Calculated properties

MoCl5 adsorbed on a full inhibitor layer of (dimethylamino)trimethylsilane (bound by SiMe3(NMe2) + H* → SiC3H9* + C2H7N; 2.7 per nm²), less one molecule per cell, on a-MoO3 surface (4.1 OH nm⁻²) representing the native oxide of molybdenum (1.46 nm² of surface per supercell) was studied in r2SCAN+rVV10 (remark: one patch of a glass that a learned potential made), where its shortest molybdenum–oxygen distance, from the molecule to the surface equals 2.17 Å, its h(Mo) of the precursor above the uppermost heavy atom of the unperturbed layer equals -1.4 Å and its q_Bader of the adsorbed molecule equals -0.06 e.

Within r2SCAN+rVV10, MoCl5 adsorbed on a full inhibitor layer of ethanol (bound by EtOH + OH* → C2H5O* + H2O; 3.4 per nm²) on a-WO3 with 4.1 OH/nm² (W native oxide model) (1.46 nm² of surface per supercell) (remark: one patch of a glass that a learned potential made) is found to have a shortest molybdenum–oxygen distance, from the molecule to the surface of 2.16 Å, a h(Mo) of the precursor above the uppermost heavy atom of the unperturbed layer of -0.1 Å and a q_Bader of the adsorbed molecule of -0.09 e.